formula; case; theory; remark; result
H-covered Si(110); "reaction BCl3(g) + H* → BCl2* + HCl(g) (exchange with a surface group; the two bonds swap partners) at a surface Si atom, 1.25 nm² cell"; transition-state theory on ωB97M-V//r2SCAN+rVV10; not checked against measurements; "log10 r (r in s⁻¹ per free site), from the gas phase at 1 Torr and 400 °C -12.4; log10 r (r in s⁻¹ per free site), from the gas phase at 1 Torr and 600 °C -8.9; log10 r (r in s⁻¹ per free site), from the gas phase at 1 Torr and 800 °C -6.8; log10 r (r in s⁻¹ per free site), from the gas phase at 1 Torr and 1000 °C -5.2; log10 of the rate constant in s⁻¹ from the adsorbed state at 400 °C -4.1; log10 of the rate constant in s⁻¹ from the adsorbed state at 600 °C -0.3"
4H-SiC(0001), with one H on each top Si atom; etch step (*C)3SiH + HF(g) → (*C)3SiF + H2(g) (HF replacing H), 0.98 nm² cell; transition-state theory on HSE06-D3(BJ)//r2SCAN+rVV10 with a CCSD(T) cluster correction; "r2SCAN+rVV10 missed its lab check on barriers; on the hexagonally stacked one of this polytype's two terraces"; "log₁₀ of the barrier-crossing rate (s⁻¹ per free site) from the gas phase at 25 °C and 1 Torr -24.5; log₁₀ of the barrier-crossing rate (s⁻¹ per free site) from the gas phase at 250 °C and 1 Torr -12.6; log₁₀ of the barrier-crossing rate (s⁻¹ per free site) from the gas phase at 600 °C and 1 Torr -6.1"
α-cristobalite SiO2(101) with 4.9 single silanols per nm²; "etch step (*NH)2(*O)SiF + H2O(g) → (*NH)2SiF(OH) + *OH (H2O breaking the Si-O back bond; NH in place of two of the site's O neighbours), 1.63 nm² cell"; transition-state theory on HSE06-D3(BJ)//r2SCAN+rVV10 with a CCSD(T) cluster correction; r2SCAN+rVV10 missed its lab check on barriers; "log₁₀ of the barrier-crossing rate (s⁻¹ per free site) from the gas phase at 25 °C and 1 Torr -23.4; log₁₀ of the barrier-crossing rate (s⁻¹ per free site) from the gas phase at 250 °C and 1 Torr -12.6; log₁₀ of the barrier-crossing rate (s⁻¹ per free site) from the gas phase at 600 °C and 1 Torr -6.7; log10 of the rate constant in s⁻¹ for reaction from the adsorbed state at 25 °C -22.9; log10 of the rate constant in s⁻¹ for reaction from the adsorbed state at 250 °C -8.0; log10 of the rate constant in s⁻¹ for reaction from the adsorbed state at 600 °C 0.0"
Si0.5Ge0.5(100)-(2×1), with one H on each dimer atom; etch step (*Ge)2(*SiH)GeH + H2O(g) → (*Ge)(*SiH)GeH(OH) + *GeH (H2O breaking the Ge-Ge back bond), 1.22 nm² cell; transition-state theory on HSE06-D3(BJ)//r2SCAN+rVV10; "r2SCAN+rVV10 missed its lab check on barriers; one random arrangement of the alloy"; "log10 r (r in s⁻¹ per free site) from the gas phase at 1 Torr, 25 °C -23.1; log10 r (r in s⁻¹ per free site) from the gas phase at 1 Torr, 250 °C -12.1; log10 r (r in s⁻¹ per free site) from the gas phase at 1 Torr, 600 °C -6.2; log10 of the rate constant (s⁻¹) from the adsorbed state at 25 °C -17.1; log10 of the rate constant (s⁻¹) from the adsorbed state at 250 °C -5.1"
hydrogen-passivated germanium (110) surface outside the reaction site; reaction SiH2I2(g) → SiH2I* + I* (dissociative adsorption) at two bonded surface atoms (bare Ge and bare Ge), 1.36 nm² surface cell; transition-state theory on HSE06-D3(BJ)//r2SCAN+rVV10 with a ωB97M-V cluster correction; r2SCAN+rVV10 missed its lab check on barriers; "log10 r (r in s⁻¹ per free site), from the gas phase at 1 Torr and 300 °C 3.5; log10 r (r in s⁻¹ per free site), from the gas phase at 1 Torr and 400 °C 3.0; log10 r (r in s⁻¹ per free site), from the gas phase at 1 Torr and 500 °C 2.6; log10 of the rate constant in s⁻¹ from the adsorbed state at 300 °C 9.9; log10 of the rate constant in s⁻¹ from the adsorbed state at 400 °C 10.2; log10 of the rate constant in s⁻¹ from the adsorbed state at 500 °C 10.4"
hydroxylated monoclinic HfO2(001) with 7.6 bridging OH/nm²; "reaction O-Hf(C5H5)(NMe2)2* + H2O → O-Hf(C5H5)(NMe2)(OH)* + HNMe2 (co-reactant's ligand exchange; following O-H* + HfCp(NMe2)3 → O-Hf(C5H5)(NMe2)2* + HNMe2; the grafted Hf is bonded to two O and one OH of the surface), 1.06 nm² surface cell"; transition-state theory on HSE06-D3(BJ)//r2SCAN+rVV10; "r2SCAN+rVV10 missed its lab check on barriers; a higher saddle may lie on the way; the barrier may be largely the molecule's release from another site"; "log10 r (r in s⁻¹ per free site), from the gas phase at 1 Torr and 100 °C 0.6; log10 r (r in s⁻¹ per free site), from the gas phase at 1 Torr and 200 °C 0.8; log10 r (r in s⁻¹ per free site), from the gas phase at 1 Torr and 300 °C 1.0; log10 r (r in s⁻¹ per free site), from the gas phase at 1 Torr and 400 °C 1.1; log10 of the rate constant in s⁻¹ from the adsorbed state at 100 °C 0.9; log10 of the rate constant in s⁻¹ from the adsorbed state at 200 °C 3.4"